DFT results

At the PBEsol level, Sn5Si3 in P3m1 (+1.5% biaxial strain in the (0001) plane) shows a strain normal to the (0001) plane of -0.806 %.

At the PBEsol level, OICl in R-3 shows a lattice constant a of 15.59 Å, a lattice constant c of 6.513 Å, a density of 3.891 g/cm³ and a mean distance to the nearest neighbour of 2.111 Å.

According to PBE, EuSnN<sub>2</sub> in P3m1 has a mean Fermi velocity of 0.867 10⁵ m/s and a largest spin moment on one atom of 6.336 μB.

At the rigid-ion Morse (force field) level, ordered Sr<sub>0.5</sub>Ca<sub>0.5</sub>Zr<sub>0.5</sub>Ti<sub>0.5</sub>O<sub>3</sub> in P4/n (+1.2% uniaxial strain along [110]) shows a volume of 12.8 Å³ per atom.

At the LDA level, rubidium tin tribromide in Pm-3m (at 2 GPa) (remark: without LO-TO splitting) shows a highest zone-center phonon frequency of 152 cm⁻¹.

According to LDA, HfPtSSe<sub>3</sub> in P3m1 (remark: doubtful: it includes the strain energy of another functional's geometry) has a formation energy of -0.94 eV per atom.

At the PBE level, CaCuOTe in Pmmm shows a theoretical band gap of 0.00 eV.

At the PET-OMat-S (machine-learned potential) level, ordered Cd<sub>0.5</sub>Zn<sub>0.5</sub>O in R3m (+1% biaxial strain in the (0001) plane) shows a volume of 14.8 Å³ per atom.

According to LDA, FeCoPd<sub>2</sub>B<sub>4</sub> in Pm has a formation energy of -0.29 eV per atom.

At the LDA level, indium monoantimonide-IV in Cmcm (remark: doubtful: it includes the strain energy of another functional's geometry) shows an energy relative to the zinc blende structure of 55.40 meV/atom.

At the r2SCAN level, Pb2STe in Pmm2 shows a volume of 31.9 Å³ per atom.

According to revPBE, CuAlO2 in R-3m has a theoretical band gap of 0.59 eV.

According to PBEsol, TiVSiGe in Pmm2 has a lattice constant a of 2.848 Å, a lattice constant b of 8.131 Å, a lattice constant c of 4.947 Å, a density of 5.784 g/cm³ and a mean distance to the nearest neighbour of 2.581 Å.

According to SevenNet-l3i5 (machine-learned potential), MnTiN2 in P63/mmc (remark: not the ground state) has a volume of 8.9 Å³ per atom.

According to rev-vdW-DF2, Ti<sub>2</sub>Si<sub>3</sub>C<sub>3</sub>Sn<sub>2</sub> in P3m1 has a density of 4.875 g/cm³, a mean distance to the nearest neighbour of 2.112 Å, a lattice constant a of 3.150 Å, a lattice constant c of 17.97 Å and a mean distance from the Ti site to its first shell of neighbours of 2.938 Å.

According to PW91, Zr3Sn in Fm-3m has a density of states within about 0.2 eV of the Fermi level of 1.522 states/eV per atom and a mean Fermi velocity of 2.198 10⁵ m/s.

At the PBEsol level, Ti2Zn3Sb4 in P-43m (at 1 GPa) shows a density of states within about 0.2 eV of the Fermi level of 0.519 states/eV per atom, a spin polarisation near the Fermi level of 63.25 % and a largest spin moment on one atom of 0.956 μB.

At the PBE level, ordered CdS<sub>0.75</sub>Se<sub>0.25</sub> in R3m (+2% biaxial strain in the (0001) plane) shows a volume of 27.6 Å³ per atom.

At the PBE level, ordered Hf<sub>0.25</sub>Ti<sub>0.75</sub>Si<sub>0.5</sub>Ge<sub>0.5</sub> in Pm (-3.6% uniaxial strain along [100], other dimensions held) shows a mean distance to the nearest neighbour of 2.520 Å, a shortest distance from Ti to its first shell of neighbours of 2.523 Å and a longest distance from Ti to its first shell of neighbours of 2.893 Å.

At the PET-OMAD-S (machine-learned potential) level, TaWAl4 in Cmmm (remark: without LO-TO splitting) shows a highest zone-center phonon frequency of 352 cm⁻¹.

According to PBEsol+D3(BJ), ordered Ba<sub>0.5</sub>Sr<sub>0.5</sub>O in R-3m (remark: without LO-TO splitting) has a highest zone-center phonon frequency of 416 cm⁻¹.

According to PET-OMAD-S (machine-learned potential), Co<sub>2</sub>ZrSi<sub>2</sub> in I4/mmm (+1.5% uniaxial strain along [001]) has a volume of 13.2 Å³ per atom.

According to r2SCAN+rVV10, LaPbAlNbO<sub>6</sub> in F-43m (-4.5% biaxial strain in the (001) plane) has a density of states within about 0.2 eV of the Fermi level of 0.432 states/eV per atom.

At the r2SCAN level, Hf3Zr3N4O6 in Cm (+2.25% shear strain between [001] and [100]) shows a mean electron effective mass of 1.18 electron masses.